compound & system & functional & remark & result \\
\hline
M-phase (P21/c) ZrO$_2$ (010) film with 2 layers of metal ions and vacuum on both sides & clean surface & r2SCAN+rVV10 & not checked against measurements; it may have no barrier to the lower form; only metastable & surface energy γ (mean of both faces) 2.31 J/m²; energy with respect to the bulk monoclinic (P21/c) phase 1935.6 meV per cation; energy relative to the most stable structure found for this film 1036 meV per cation; magnitude of the vacuum potential step across the slab 0.04 eV \\
M-phase (P21/c) Hf$_{0.5}$Zr$_{0.5}$O$_2$ (011) film with 8 layers of metal ions and vacuum on both sides & hafnium planes alternating with zirconium planes, each surface having 3 oxygen atom(s) per 38 Å² cell replaced with 2 fluorine atoms apiece & PBEsol on r2SCAN+rVV10 geometries & not checked against measurements & surface energy γ (mean of both faces, relative to the crystal and free HF and H2O at 0 K) -0.69 J/m²; ΔE vs. bulk m-phase (P21/c) and free HF and H$_2$O at 0 K -201.5 meV per cation; formation energy of the F-substituted slab from the clean slab and HF with loss of H$_2$O, per O replaced by 2 F (negative if favourable) -1.757 eV; magnitude of the vacuum potential step across the slab 0.05 eV \\
isolated slab with 5 metal-atom layers built from bulk antipolar Pbca HfO$_2$ in the (011) orientation & indices in the a, b, c = 10.0, 5.2, 5.0 Å setting, adsorbate-free & PBEsol on r2SCAN+rVV10 geometries & not checked against measurements; it may have no barrier to the lower form; only metastable & surface energy γ (mean of both faces) 1.80 J/m²; energy with respect to the bulk monoclinic (P21/c) phase 854.5 meV per cation; magnitude of the vacuum potential step across the slab 0.00 eV \\